Relaxed structures from a DFT study of these cases:
- an O vacancy near the interface of amorphous HfO2 on amorphous InGaZn4O7
- an O vacancy with added NH near the interface of amorphous HfO2 on amorphous InGaZn4O7

They can include metastable forms and reference structures, such as a clean host or a free molecule. Learned potentials proposed many of the starting structures, and made any amorphous part.

A periodic cell (Ga11HHf40In11NO156Zn44, charge +3, net moment 1 μB), relaxed in r2SCAN:
264
Lattice="11 0 0 0 11 0 0 0 26.5684" pbc="T T T"
O 4.424 8.653 0.069
O 2.986 6.409 0.559
O -0.001 7.079 0.621
In 1.447 2.568 0.891
O 6.774 9.011 0.932
O 9.742 9.484 0.966
Zn 0.137 10.825 1.121
Zn 7.34 7.165 1.212
O 6.188 5.594 1.289
Zn 2.864 8.369 1.343
O 1.906 10.015 1.264
O 1.252 4.537 1.436
O 5.185 0.032 1.539
Zn 5.914 1.852 1.463
In 7.991 10.539 1.62
Zn 4.398 5.955 1.923
O 10.83 1.594 2.044
Zn 3.321 0.081 2.127
Zn 10.185 7.878 2.261
O 7.766 1.459 2.362
O 2.603 1.86 2.494
O 5.335 3.329 2.545
Zn 5.522 9.172 2.519
O 8.877 4.137 2.694
Zn 6.903 4.399 2.703
Ga 9.272 2.376 2.814
O 8.416 7.262 2.846
O 4.218 7.804 2.77
Zn 1.439 5.181 3.204
O 3.424 5.44 3.589
O 7.042 9.947 3.6
Zn 0.964 1.844 3.745
O 0.08 6.486 3.692
In 3.712 3.225 3.755
O 10.27 9.154 3.955
O 3.985 10.536 3.968
In 9.021 5.693 4.171
Zn 5.777 0.226 4.385
O 1.692 3.537 4.437
O 9.943 1.861 4.533
Ga 3.654 7.096 4.491
O 2.183 8.334 4.544
Zn 8.194 8.675 4.492
O 7.06 4.876 4.63
Zn 10.127 10.925 4.723
Ga 0.406 7.922 4.811
O 5.021 2.043 5.014
O 1.27 0.286 5.087
Ga 2.73 10.015 5.143
Zn 6.363 3.342 5.475
O 8.249 7.181 5.721
O 5.033 7.382 5.67
Zn 0.991 4.644 5.934
O 10.004 4.923 5.912
Zn 9.532 3.026 6.129
Zn 6.503 6.137 6.105
O 8.879 10.391 6.115
O 2.288 6.041 6.299
O 5.991 10.815 6.4
O 0.072 7.9 6.607
Ga 1.175 1.306 6.656
Zn 4.671 1.287 6.759
O 7.74 2.401 6.751
Zn 5.345 8.953 6.758
Ga 7.664 0.49 6.946
O 0.416 2.929 6.945
O 5.358 4.484 6.87
O 3.277 9.463 6.854
Zn 3.686 5.241 7.342
Zn 10.151 9.521 7.342
O 2.855 1.098 7.405
In 9.44 6.52 7.372
Zn 1.975 7.599 7.534
O 0.175 0.181 7.737
O 7.597 5.519 8.051
In 6.58 3.647 8.432
O 6.332 8.297 8.395
Ga 2.639 10.396 8.421
O 5.246 1.996 8.499
Zn 0.608 3.817 8.734
O 9.386 8.344 8.746
O 7.733 0.249 8.765
O 2.593 4.052 8.817
O 10.646 5.503 8.805
O 3.551 6.85 8.765
O 1.533 8.969 8.895
Zn 3.328 2.287 9.17
Ga 0.226 0.842 9.466
Zn 4.614 8.313 9.464
O 4.207 10.207 9.545
Zn 5.748 0.531 9.637
In 6.7 6.441 9.699
O 2.04 0.717 9.831
In 7.686 9.308 9.779
O 10.673 2.511 9.862
O 5.362 4.82 10.08
In 3.326 5.447 10.275
In 10.93 8.801 10.257
Zn 8.276 1.351 10.384
O 7.362 3.084 10.44
O 10.174 10.744 10.44
Ga 10.232 5.816 10.543
O 4.134 1.896 11.035
O 8.385 6.051 10.962
O 5.967 8.014 10.962
O 6.907 10.932 11.108
O 0.499 7.011 11.159
Zn 5.586 3.246 11.396
In 3.309 10.886 11.402
O 8.848 8.761 11.482
Zn 8.38 4.216 11.71
Zn 10.782 2.539 11.841
O 10.419 4.462 11.805
O 2.441 4.458 11.911
O 1.653 9.635 11.867
O 3.725 6.846 12.027
O 9.077 1.532 12.239
Zn 2.044 7.802 12.205
Zn 9.235 10.529 12.188
Zn 2.723 2.597 12.255
Zn 8.184 7.333 12.594
Ga 5.073 7.998 12.688
O 4.573 9.895 12.768
Zn 6.378 10.724 12.949
O 1.045 1.591 12.962
Zn 0.84 5.282 12.951
O 5.144 3.877 13.207
Zn 3.717 5.231 13.251
Zn 0.821 10.64 13.294
O 6.415 6.947 13.54
O 8.185 4.061 13.644
O 3.456 1.551 13.748
O 6.555 1.526 13.758
Ga 8.276 2.206 13.799
O 10.13 9.816 13.803
O 9.494 6.654 13.889
O 1.471 7.015 13.877
Zn 6.447 4.963 14.212
Zn 10.797 8.003 14.316
O 7.081 9.515 14.328
N 0.927 3.872 14.366
O 4.287 8.197 14.677
Hf 4.987 2.24 14.824
Zn 3.988 10.157 14.825
O 9.231 1.3 15.041
O 1.89 10.675 14.986
Hf 1.748 1.823 15.076
O 3.326 5.458 15.082
O 0.154 4.518 15.283
Hf 9.252 5.376 15.415
Hf 8.724 10.245 15.353
Hf 6.459 7.804 15.597
Hf 2.631 7.244 15.66
O 7.3 5.923 15.819
O 4.931 0.525 15.948
O 3.186 2.854 15.927
O 5.577 3.862 15.937
H 0.01 3.319 16.122
O 0.719 7.991 16.141
O 8.397 3.725 16.237
O 8.468 8.307 16.167
O 0.172 2.348 16.354
O 10.328 10.012 16.545
O 7.698 0.394 16.704
O 5.05 6.659 16.841
Hf 3.716 4.559 16.874
Hf 1.348 10.049 16.939
O 3.007 8.855 16.99
Hf 8.985 2.012 17.114
O 5.973 9.06 17.101
O 9.823 6.079 17.206
O 1.871 0.888 17.41
Hf 6.859 4.57 17.537
Hf 10.061 8.071 17.506
O 2.566 6.142 17.557
Hf 5.962 0.047 17.718
O 10.262 3.548 18.264
Hf 4.455 8.003 18.255
O 10.164 0.937 18.407
O 7.479 2.811 18.392
O 5.02 4.349 18.433
Hf 0.828 2.277 18.485
O 2.419 3.703 18.505
O 0.438 9.357 18.678
O 7.712 5.849 18.839
O 4.668 9.93 18.907
O 5.038 1.455 19.033
O 8.794 8.688 18.998
O 7.457 0.266 19.228
Hf 9.664 5.193 19.311
O 0.273 6.879 19.294
Hf 1.917 5.608 19.565
Hf 9.315 10.652 19.73
O 2.988 7.554 19.825
Hf 4.224 3.128 19.901
O 5.638 7.474 19.861
O 0.801 1.892 20.448
Hf 7.606 7.702 20.361
Hf 1.101 8.619 20.402
Hf 7.347 2.059 20.49
O 0.327 4.596 20.47
Hf 4.388 10.999 20.534
O 8.805 3.765 20.569
O 2.424 10.182 20.623
O 3.138 4.555 20.82
O 9.146 1.274 20.957
O 5.86 3.493 20.971
O 9.056 6.497 20.955
O 3.347 1.636 21.144
O 10.893 10.235 21.106
O 6.147 0.583 21.434
O 8.279 9.502 21.394
Hf 10.372 2.961 21.558
Hf 4.421 7.46 21.654
O 4.744 9.515 21.831
Hf 1.628 0.624 21.897
O 2.28 6.587 21.959
O 0.023 7.904 22.145
O 6.577 7.865 22.264
O 4.939 5.684 22.405
O 7.488 2.522 22.686
Hf 6.57 10.047 22.696
Hf 9.727 6.289 22.821
O 10.896 1.21 22.904
O 1.477 3.406 22.901
Hf 6.356 4.16 22.935
Hf 2.986 4.702 22.869
Hf 9.93 9.907 22.938
O 10.053 4.33 23.096
O 1.56 9.765 23.153
O 7.792 5.674 23.252
Hf 1.603 7.721 23.549
O 4.502 3.448 23.582
O 3.724 7.925 23.567
O 8.291 10.885 23.573
O 2.333 1.051 23.847
O 8.96 8.097 23.764
O 5.716 0.628 24.264
Hf 7.068 7.253 24.32
Hf 0.612 2.415 24.526
Hf 7.692 1.544 24.615
O 2.46 5.816 24.573
O 10.997 6.719 24.573
O 6.22 9.055 24.558
O 10.695 9.745 24.845
Hf 4.054 1.931 24.902
O 7.253 3.688 24.949
Zn 9.19 4.033 24.938
O 9.563 2.084 24.957
O 5.604 6.102 25.151
Hf 1.863 10.424 25.179
Hf 3.937 7.2 25.434
O 2.007 8.383 25.464
O 2.419 2.977 25.639
O 0.024 4.097 25.678
O 3.674 0.088 25.815
Hf 9.945 8.134 25.799
O 8.235 7.095 26.004
O 0.814 0.924 26.098
Hf 5.584 10.284 26.107
O 7.326 0.45 26.333
Zn 6.006 4.426 26.287
Hf 1.143 5.667 26.311
O 5.205 2.635 26.352

A periodic cell (Ga11HHf40In11NO156Zn44, charge +4), relaxed in r2SCAN:
264
Lattice="11 0 0 0 11 0 0 0 26.5684" pbc="T T T"
O 4.416 8.647 0.072
O 2.986 6.391 0.547
O 0 7.076 0.619
In 1.45 2.559 0.895
O 6.765 9.002 0.943
O 9.738 9.479 0.964
Zn 0.133 10.819 1.122
Zn 7.336 7.156 1.219
O 1.909 10.009 1.23
O 6.185 5.587 1.287
O 1.238 4.528 1.428
Zn 2.864 8.359 1.355
O 5.183 0.025 1.549
Zn 5.915 1.844 1.47
In 7.986 10.525 1.632
Zn 4.394 5.939 1.924
O 10.828 1.584 2.041
Zn 3.316 0.066 2.129
Zn 10.184 7.866 2.262
O 7.76 1.446 2.369
O 2.601 1.845 2.493
O 5.326 3.325 2.536
Zn 5.515 9.152 2.537
O 8.873 4.124 2.684
Zn 6.9 4.386 2.698
Ga 9.269 2.363 2.812
O 8.416 7.249 2.846
O 4.205 7.786 2.772
Zn 1.432 5.165 3.199
O 3.415 5.421 3.582
O 7.037 9.932 3.608
Zn 0.959 1.828 3.745
O 0.077 6.472 3.691
In 3.708 3.211 3.755
O 10.265 9.139 3.953
O 3.982 10.517 3.969
In 9.023 5.673 4.163
Zn 5.772 0.218 4.38
O 1.687 3.521 4.432
O 9.938 1.844 4.53
Ga 3.634 7.068 4.5
O 2.176 8.319 4.537
Zn 8.193 8.654 4.487
O 7.063 4.857 4.625
Zn 10.126 10.909 4.721
Ga 0.4 7.908 4.811
O 5.02 2.03 5.011
O 1.266 0.268 5.083
Ga 2.725 9.996 5.144
Zn 6.365 3.325 5.469
O 8.249 7.162 5.718
O 5.029 7.364 5.66
Zn 0.996 4.63 5.927
O 10.009 4.903 5.904
Zn 9.53 3.009 6.124
Zn 6.5 6.12 6.088
O 8.889 10.373 6.123
O 2.301 6.028 6.285
O 5.987 10.803 6.4
O 0.076 7.884 6.611
Ga 1.178 1.285 6.652
Zn 5.351 8.939 6.729
Zn 4.667 1.278 6.757
O 7.738 2.378 6.752
Ga 7.666 0.468 6.938
O 0.413 2.905 6.942
O 5.36 4.467 6.871
O 3.26 9.434 6.86
Zn 10.151 9.498 7.349
O 2.856 1.079 7.4
Zn 3.686 5.222 7.351
In 9.446 6.498 7.355
Zn 1.978 7.58 7.534
O 0.207 0.14 7.745
O 7.618 5.477 8.041
In 6.577 3.615 8.42
O 6.345 8.275 8.361
Ga 2.628 10.378 8.422
O 5.238 1.968 8.513
Zn 0.621 3.796 8.72
O 7.735 0.215 8.762
O 2.597 4.039 8.82
O 10.692 5.506 8.778
O 3.549 6.819 8.771
O 9.402 8.316 8.766
O 1.554 8.93 8.935
Zn 3.325 2.272 9.175
Zn 4.612 8.3 9.409
Ga 0.235 0.823 9.465
O 4.22 10.196 9.535
Zn 5.789 0.466 9.576
In 6.689 6.415 9.652
O 2.049 0.703 9.828
In 7.703 9.266 9.788
O 10.691 2.496 9.858
O 5.347 4.816 10.089
In 3.299 5.425 10.295
In 10.94 8.779 10.278
Zn 8.264 1.333 10.381
O 7.336 3.058 10.425
Ga 10.23 5.796 10.496
O 10.192 10.728 10.451
O 8.391 6.058 10.919
O 5.997 8.014 10.9
O 4.071 1.944 11.071
O 6.925 10.898 11.11
O 0.502 6.976 11.222
Zn 5.563 3.245 11.39
In 3.357 10.917 11.389
O 8.886 8.748 11.509
Zn 8.346 4.218 11.668
Zn 10.773 2.552 11.825
O 10.372 4.452 11.779
O 2.341 4.5 11.946
O 1.674 9.706 11.88
O 3.749 6.855 12.026
O 9.078 1.527 12.225
Zn 2.118 7.888 12.212
Zn 9.238 10.53 12.189
Zn 2.701 2.653 12.33
Zn 8.282 7.272 12.584
Ga 5.143 7.985 12.599
O 4.611 9.869 12.737
Zn 0.633 5.561 12.91
Zn 6.413 10.705 12.959
O 0.964 1.724 13.127
O 5.047 3.869 13.209
Zn 3.625 5.254 13.258
Zn 0.824 10.72 13.274
O 6.479 6.956 13.489
O 8.076 4.061 13.582
O 6.534 1.521 13.724
O 3.433 1.466 13.753
Ga 8.252 2.224 13.758
O 9.727 6.587 13.801
O 10.149 9.876 13.83
O 1.569 7.207 13.92
Zn 6.396 4.942 14.16
Zn 10.858 8.098 14.372
O 7.082 9.521 14.405
N 0.876 4.237 14.464
O 4.359 8.226 14.682
Zn 4.001 10.2 14.748
Hf 4.976 2.228 14.801
O 9.179 1.301 15.025
O 1.907 10.631 14.99
O 3.185 5.404 15.086
Hf 1.77 1.727 15.162
O 0.029 4.584 15.296
Hf 8.753 10.224 15.386
Hf 9.075 5.78 15.544
Hf 6.307 7.838 15.552
Hf 2.702 7.261 15.72
O 7.09 5.941 15.833
O 4.961 0.517 15.946
O 3.187 2.837 15.906
O 5.556 3.825 15.944
O 8.687 8.016 15.983
H 10.984 3.364 16.115
O 8.5 3.899 16.246
O 0.785 7.996 16.213
O 0.162 2.399 16.298
O 10.32 9.957 16.591
O 7.762 0.374 16.74
O 4.807 6.741 16.765
Hf 3.666 4.532 16.892
O 3.041 8.885 17.043
Hf 1.367 10.02 16.964
Hf 9.009 2.083 17.058
O 6.103 9.03 17.144
O 1.837 0.916 17.305
O 9.949 6.062 17.305
Hf 6.842 4.499 17.54
O 2.444 6.059 17.567
Hf 10.163 8.047 17.609
Hf 6.013 0.071 17.726
O 7.478 2.758 18.335
O 10.267 3.527 18.27
Hf 4.489 8.047 18.307
O 10.149 0.95 18.352
O 4.995 4.393 18.433
Hf 0.815 2.277 18.487
O 2.436 3.645 18.509
O 0.485 9.4 18.718
O 7.719 5.795 18.769
O 4.7 9.968 18.89
O 5.067 1.478 19.038
O 8.801 8.707 18.975
O 7.452 0.248 19.266
Hf 9.634 5.17 19.331
O 0.294 6.954 19.344
Hf 1.909 5.63 19.575
Hf 9.336 10.676 19.713
O 3.034 7.566 19.81
Hf 4.224 3.141 19.907
O 5.681 7.483 19.871
O 0.802 1.886 20.436
Hf 7.624 7.766 20.401
Hf 4.402 0.019 20.537
Hf 7.34 2.045 20.514
O 0.322 4.601 20.454
Hf 1.128 8.635 20.463
O 8.796 3.75 20.559
O 2.446 10.21 20.618
O 3.129 4.566 20.817
O 9.158 1.28 20.946
O 9.038 6.502 20.942
O 5.875 3.51 20.96
O 3.357 1.653 21.145
O 10.898 10.243 21.11
O 8.287 9.518 21.394
O 6.14 0.601 21.461
Hf 10.379 2.959 21.564
Hf 4.431 7.465 21.666
O 4.75 9.524 21.82
Hf 1.639 0.633 21.908
O 2.261 6.624 21.921
O 0.001 7.92 22.163
O 6.578 7.883 22.284
O 4.931 5.682 22.401
O 7.489 2.525 22.682
Hf 6.553 10.065 22.735
Hf 9.716 6.303 22.826
O 10.896 1.214 22.898
O 1.471 3.396 22.887
Hf 6.356 4.165 22.936
Hf 2.982 4.697 22.867
Hf 9.93 9.915 22.944
O 10.045 4.342 23.078
O 1.578 9.758 23.135
O 7.784 5.684 23.247
O 4.494 3.446 23.571
Hf 1.596 7.718 23.556
O 3.724 7.918 23.562
O 8.29 10.893 23.577
O 8.951 8.107 23.773
O 2.335 1.046 23.851
O 5.721 0.612 24.257
Hf 7.067 7.253 24.337
Hf 0.614 2.406 24.533
Hf 7.69 1.546 24.634
O 2.45 5.817 24.552
O 10.986 6.716 24.571
O 6.208 9.049 24.576
O 10.71 9.74 24.838
Hf 4.057 1.931 24.905
O 7.258 3.691 24.942
Zn 9.196 4.034 24.929
O 9.565 2.082 24.953
O 5.6 6.093 25.145
Hf 1.873 10.416 25.191
Hf 3.936 7.196 25.436
O 2.008 8.373 25.461
O 2.426 2.974 25.64
O 0.028 4.094 25.66
O 3.68 0.09 25.817
Hf 9.943 8.137 25.805
O 8.236 7.091 26.011
O 0.816 0.921 26.095
Hf 5.582 10.278 26.128
O 7.33 0.44 26.337
O 5.23 2.62 26.34
Zn 6.013 4.421 26.289
Hf 1.139 5.663 26.31

A periodic cell (Ga11HHf40In11NO156Zn44, charge +6), relaxed in HSE06:
264
Lattice="11 0 0 0 11 0 0 0 26.5684" pbc="T T T"
O 4.397 8.639 0.031
O 2.979 6.368 0.501
O 0.001 7.081 0.61
In 1.455 2.552 0.899
O 6.75 8.981 0.929
O 9.72 9.476 0.964
Zn 0.116 10.821 1.106
Zn 7.332 7.133 1.218
O 1.902 10.014 1.151
O 6.168 5.572 1.275
Zn 2.842 8.352 1.296
O 1.229 4.517 1.403
O 5.168 0.006 1.545
Zn 5.921 1.82 1.455
In 7.965 10.495 1.628
Zn 4.37 5.92 1.892
O 10.836 1.577 2.029
Zn 3.298 0.054 2.119
Zn 10.179 7.832 2.265
O 7.766 1.404 2.36
O 2.595 1.831 2.48
O 5.314 3.294 2.518
Zn 5.5 9.142 2.521
O 8.865 4.085 2.667
Zn 6.889 4.358 2.67
O 4.172 7.783 2.714
Ga 9.267 2.331 2.791
O 8.416 7.201 2.843
Zn 1.427 5.131 3.185
O 3.41 5.408 3.564
O 7.025 9.891 3.601
Zn 0.954 1.805 3.743
In 3.705 3.188 3.732
O 0.065 6.427 3.695
O 10.259 9.089 3.957
O 3.957 10.483 3.961
In 9.026 5.616 4.141
Zn 5.748 0.186 4.37
O 1.697 3.493 4.416
Ga 3.635 7.079 4.418
Zn 8.192 8.586 4.447
O 9.932 1.805 4.505
O 2.159 8.279 4.544
O 7.063 4.809 4.591
Zn 10.121 10.87 4.709
Ga 0.388 7.855 4.814
O 5 2.024 5.009
O 1.256 0.234 5.083
Ga 2.707 9.959 5.139
Zn 6.36 3.299 5.465
O 5.01 7.358 5.589
O 8.233 7.098 5.714
Zn 0.98 4.56 5.92
O 9.993 4.847 5.886
Zn 6.465 6.11 5.965
Zn 9.526 2.951 6.099
O 8.909 10.36 6.134
O 2.257 5.944 6.338
O 5.985 10.781 6.386
O 0.051 7.828 6.61
Ga 1.176 1.227 6.658
Zn 4.657 1.249 6.746
Zn 5.354 8.911 6.683
O 7.73 2.33 6.752
O 3.253 9.4 6.847
Ga 7.663 0.424 6.925
O 0.392 2.833 6.946
O 5.423 4.491 6.895
Zn 3.703 5.182 7.32
In 9.443 6.42 7.327
Zn 10.139 9.447 7.337
O 2.856 1.032 7.393
Zn 1.935 7.492 7.548
O 0.266 0.053 7.775
O 7.735 5.343 8.146
O 6.363 8.199 8.304
In 6.624 3.538 8.389
Ga 2.611 10.319 8.398
O 5.246 1.934 8.518
O 7.735 0.143 8.748
Zn 0.624 3.74 8.71
O 2.602 3.962 8.821
O 10.735 5.482 8.77
O 3.55 6.748 8.772
O 9.403 8.259 8.772
O 1.579 8.852 8.969
Zn 3.334 2.203 9.168
Zn 4.625 8.242 9.309
Zn 5.817 0.382 9.507
Ga 0.268 0.77 9.479
O 4.238 10.137 9.498
In 6.697 6.332 9.604
O 2.081 0.641 9.816
In 7.713 9.194 9.763
O 10.752 2.441 9.9
O 5.334 4.795 10.155
In 3.275 5.348 10.25
In 10.93 8.732 10.242
Zn 8.264 1.266 10.384
O 7.327 2.986 10.404
Ga 10.214 5.758 10.457
O 10.224 10.676 10.463
O 6.048 7.956 10.8
O 8.397 6.021 10.93
O 4.053 1.892 11.124
O 6.954 10.835 11.095
O 0.463 6.96 11.259
In 3.396 10.85 11.332
Zn 5.554 3.186 11.367
O 8.895 8.698 11.512
Zn 8.337 4.163 11.607
O 10.374 4.431 11.783
Zn 10.78 2.525 11.861
O 1.717 9.743 11.932
O 2.344 4.478 11.959
O 3.743 6.897 12.026
O 9.094 1.485 12.231
Zn 9.255 10.472 12.181
Zn 2.109 7.915 12.263
Zn 2.705 2.602 12.36
Ga 5.202 7.986 12.436
Zn 8.311 7.215 12.572
O 4.661 9.805 12.68
Zn 0.432 5.679 12.866
Zn 6.417 10.706 12.938
Zn 3.741 5.26 13.075
O 1.005 1.792 13.24
O 5.036 3.867 13.24
Zn 0.849 10.723 13.315
O 8.01 4.008 13.501
O 6.441 6.99 13.459
O 6.496 1.51 13.723
Ga 8.222 2.195 13.72
O 3.475 1.327 13.836
O 9.805 6.522 13.891
O 10.151 9.916 13.863
O 1.59 7.439 14.041
Zn 6.439 4.941 14.171
O 7.095 9.533 14.434
Zn 10.832 8.171 14.503
N 1.474 5.152 14.669
Zn 3.998 10.318 14.685
Hf 4.976 2.252 14.829
O 4.298 8.365 14.802
O 2.767 5.362 14.922
O 9.115 1.326 15.044
O 1.896 10.575 15.082
Hf 1.825 1.624 15.227
Hf 8.759 10.253 15.426
Hf 6.212 7.915 15.484
O 0.806 4.988 15.638
Hf 9.03 5.905 15.668
O 3.123 2.987 15.775
H 10.89 3.386 15.82
O 7.043 6.034 15.829
O 5.485 3.911 15.939
Hf 2.714 7.46 15.86
O 4.966 0.604 16.031
O 8.796 8.029 15.995
O 0.172 2.522 16.124
O 8.498 3.983 16.21
O 0.808 8.072 16.357
O 10.325 9.996 16.634
O 4.634 6.707 16.674
O 7.776 0.36 16.786
Hf 8.988 2.128 17.046
Hf 3.635 4.56 17.001
O 6.087 8.998 17.139
Hf 1.328 10.089 17.093
O 3.023 8.957 17.192
O 1.783 1.02 17.29
O 10.004 6.108 17.371
Hf 6.818 4.491 17.518
O 2.451 6.105 17.638
Hf 10.181 8.088 17.71
Hf 6.035 0.088 17.778
O 10.206 3.554 18.192
O 10.163 1.02 18.315
O 7.437 2.752 18.265
Hf 4.542 8.051 18.357
Hf 0.772 2.393 18.51
O 2.485 3.635 18.485
O 4.982 4.418 18.451
O 7.726 5.766 18.69
O 0.416 9.5 18.813
O 5.041 1.475 19.049
O 8.773 8.769 18.992
O 4.787 9.942 18.951
O 7.475 0.297 19.3
Hf 9.587 5.16 19.346
O 0.338 7.069 19.41
Hf 1.907 5.729 19.67
Hf 9.373 10.731 19.719
Hf 4.22 3.137 19.946
O 5.738 7.47 19.868
O 3.109 7.621 19.871
O 0.334 4.575 20.347
O 0.803 1.91 20.419
O 8.801 3.746 20.543
Hf 7.642 7.846 20.456
Hf 4.397 0.033 20.561
Hf 7.341 2.054 20.569
Hf 1.129 8.701 20.554
O 2.44 10.28 20.585
O 3.11 4.557 20.821
O 9.03 6.526 20.918
O 9.181 1.314 20.957
O 5.881 3.529 20.954
O 3.366 1.677 21.175
O 10.895 10.294 21.15
O 8.299 9.566 21.417
O 6.127 0.623 21.478
Hf 10.399 2.973 21.588
Hf 4.469 7.49 21.679
O 4.74 9.55 21.845
Hf 1.637 0.663 21.925
O 2.148 6.61 21.861
O 10.951 7.975 22.192
O 6.566 7.916 22.292
O 4.896 5.681 22.392
O 7.47 2.543 22.685
Hf 9.686 6.351 22.832
Hf 6.531 10.109 22.779
O 10.89 1.24 22.9
O 1.435 3.379 22.864
Hf 6.338 4.19 22.947
Hf 2.957 4.687 22.864
O 10.028 4.399 23.032
Hf 9.911 9.948 22.968
O 1.607 9.749 23.088
O 7.76 5.724 23.235
O 3.685 7.885 23.523
O 4.472 3.453 23.563
Hf 1.568 7.715 23.551
O 8.273 10.918 23.604
O 8.925 8.144 23.796
O 2.319 1.04 23.862
O 5.722 0.607 24.247
Hf 7.063 7.27 24.366
O 2.415 5.819 24.519
Hf 0.606 2.394 24.554
O 10.957 6.727 24.563
O 6.178 9.047 24.576
Hf 7.666 1.568 24.664
O 10.737 9.735 24.832
Hf 4.048 1.935 24.903
O 9.549 2.098 24.946
O 7.256 3.716 24.918
Zn 9.197 4.048 24.896
O 5.587 6.091 25.12
Hf 1.882 10.411 25.207
Hf 3.919 7.184 25.409
O 2.004 8.361 25.437
O 2.425 2.971 25.642
O 0.027 4.098 25.625
O 3.685 0.1 25.804
Hf 9.937 8.148 25.815
O 8.243 7.079 26.012
O 0.813 0.926 26.087
Hf 5.572 10.271 26.136
O 7.316 0.435 26.342
O 5.263 2.601 26.305
Zn 6.009 4.421 26.276
Hf 1.123 5.655 26.298
